Computed values

formula & case & functional & ionization potential [eV] \\
\hline
(0001) tetradymite-type Bi2TeSe2 surface & top layer Se, then Bi, from the bulk band edges & HSE & 6.0 \\